Computed values

compound  system  method  remark  result
hydroxylated monoclinic HfO2(-111), with 2.3 terminal OH and 2.3 bridging OH per nm²  C atom (bonded to H and 2 N; C-N 1.33 to 1.34 Å) of intact adsorbed 1,2,4-triazole, coverage 0.76 per nm²  r2SCAN ΔSCF on r2SCAN+rVV10 geometries  not checked against measurements  core-level C 1s binding-energy shift (relative to C bonded to H and 2 N in gaseous triazole, 1.32 and 1.36 Å from its heavy neighbours) -0.48 eV; initial-state part of the C 1s shift (relative to C bonded to H and 2 N in gaseous triazole, 1.32 and 1.36 Å from its heavy neighbours) 0.87 eV; final-state (screening) part of the C 1s shift (relative to C bonded to H and 2 N in gaseous triazole, 1.32 and 1.36 Å from its heavy neighbours) -1.35 eV
low-cristobalite SiO2 (101) facet terminated by single silanols at 4.9/nm²  C atom (in C4H9Cl2HfO; bonded to 3 H and C; one of 3 alike) of the adsorbed product of the step O-HfCl3* + tBuOH → O-HfCl2(OtBu)* + HCl (earlier: HfCl4 binds at O-H and loses Cl as HCl), coverage 0.61 per nm²  r2SCAN ΔSCF on r2SCAN+rVV10 geometries  not checked against measurements; the product may have lower forms  core-level C 1s binding-energy shift (relative to C bonded to 3 H and C in gaseous tBuOH) -0.28 eV; initial-state part of the C 1s shift (relative to C bonded to 3 H and C in gaseous tBuOH) 0.43 eV; final-state (screening) part of the C 1s shift (relative to C bonded to 3 H and C in gaseous tBuOH) -0.71 eV
hydroxylated alpha-phase Al2O3 (0001) with 15.3 × 10¹⁴ bridging OH groups per cm²  C atom (in C13H17HfO; bonded to H and 2 C; one of 3 alike) of the adsorbed product of the step O-H* + Hf(MeCp)2Me(OMe) → O-Hf(MeCp)2(OMe)* + CH4, coverage 0.73 per nm²  PBEsol ΔSCF on r2SCAN+rVV10 geometries  not checked against measurements; the product may have lower forms  core-level C 1s binding-energy shift (relative to C bonded to H, 2 C and Hf in gaseous Hf(MeCp)2Me(OMe), 1.42, 1.42 and 2.50 Å from its heavy neighbours) -2.65 eV
pristine surface of amorphous InGaZnO4  C atom (bonded to H, 2 C and Zr; one of 5 alike) of intact adsorbed ZrCp(NMe2)3, coverage 0.86 per nm²  HSE06 ΔSCF on r2SCAN+rVV10 geometries  not checked against measurements; one small patch, and a learned potential made the glass; at best metastable, as a reacted form is lower  core-level C 1s binding-energy shift (relative to C bonded to H, 2 C and Zr in gaseous ZrCp(NMe2)3) 0.95 eV
clean TiN(100) surface  C atom (bonded to 3 H and N; one of 6 alike) of intact adsorbed ZrCp(NMe2)3, coverage 0.86 per nm²  r2SCAN ΔSCF on r2SCAN+rVV10 geometries  not checked against measurements  C 1s XPS chemical shift vs. C bonded to 3 H and N in gas-phase CpZr[N(CH3)2]3 (adsorbate-free surface work function added) -1.95 eV; initial-state part of the C 1s shift (relative to C bonded to 3 H and N in gaseous ZrCp(NMe2)3, after adding the adsorbate-free surface's work function) 0.33 eV; final-state (screening) part of the C 1s shift (relative to C bonded to 3 H and N in gaseous ZrCp(NMe2)3, after adding the adsorbate-free surface's work function) -2.28 eV
clean (0001) surface of β-Si3N4  C atom (in C2H5O; bonded to 3 H and C) of reacted EtOH (split into C2H5O (on Si) and H (on N)), coverage 0.67 per nm²  HSE06 ΔSCF on r2SCAN+rVV10 geometries  not checked against measurements; the surface is metastable, as it has a lower form; other products may be lower  core-level C 1s binding-energy shift (relative to C bonded to 3 H and C in gaseous EtOH) -0.80 eV
(OH + H)/Si(100)-(2×1) (one pair per dimer, all OH on one side of the row)  C atom (in C4F5; bonded to 2 C and F) of reacted hexafluorobutadiene (split into C4F5 (on Si) and F (on Si)), coverage 0.85 per nm²  PBEsol ΔSCF on r2SCAN+rVV10 geometries  not checked against measurements; other products may be lower  core-level C 1s binding-energy shift (relative to C bonded to 2 C and F in gaseous C4F6) -2.04 eV
bare Ir(111)  C atom (bonded to 3 F and C) of intact adsorbed CF3COOH, coverage 0.98 per nm²  PBEsol ΔSCF on r2SCAN+rVV10 geometries  not checked against measurements  C 1s core-level shift (CLS) referenced to C with 3 F and one C as neighbors in the free CF3COOH molecule, with the surface's pre-adsorption work function added -2.48 eV
1 ML H(fcc)/Ru(0001)  C atom (in C6H19N2Si, which has no bond to the surface; bonded to 3 H and Si; C-Si 1.84 Å) of reacted SiMe2(NMe2)2 (turned into C6H19N2Si (with H from the slab, with no bond to the surface)), coverage 0.99 per nm²  RPBE ΔSCF on r2SCAN+rVV10 geometries  not checked against measurements; other products may be lower; the hole is probably overscreened in this small cell; a charge-transfer final state, so the main line may lie higher  binding-energy shift ΔE_B of the C 1s level from that of C bound to 3 H and Si in gaseous (CH3)2Si[N(CH3)2]2 after addition of the adsorbate-free surface's work function φ 0.89 eV
bare Mo(110) surface  C atom (bonded to H, N and C, and to Mo of the surface; one of 2 alike) of intact adsorbed 1,3-dimethylimidazol-2-ylidene, coverage 0.89 per nm²  RPBE ΔSCF on r2SCAN+rVV10 geometries  not checked against measurements  core-level C 1s binding-energy shift (relative to C bonded to H, C and N in gaseous IMe, after adding the adsorbate-free surface's work function) -1.17 eV
bare W(110) surface  C atom (bonded to 3 C and Ru) of intact adsorbed Ru(EtCp)2, coverage 0.88 per nm²  PBEsol ΔSCF on r2SCAN+rVV10 geometries  not checked against measurements; partly dissociated, with a bond stretched by over 18%  core-level C 1s binding-energy shift (relative to C bonded to 3 C and Ru in gaseous Ru(EtCp)2, after adding the adsorbate-free surface's work function) -0.41 eV
SiO2 on the (0001) and (000-1) surfaces of 4H-SiC  C atom (bonded to 1 C at 1.73 Å and 4 Si at 1.88 to 1.92 Å; 2.7 Å from the defect's centre; 1.4 Å into the 4H-SiC from the interface at the Si face (0001) of 4H-SiC) at interstitial H (charge +1; 0.6 Å into the amorphous SiO2 from the interface at the Si face (0001) of 4H-SiC) in a stack  r2SCAN ΔSCF on HSE06 geometries  atoms' shifts narrowly missed their lab check; one small model of the interface  C 1s core-level shift (CLS) referenced to the same atom in the defect-free cell 2.85 eV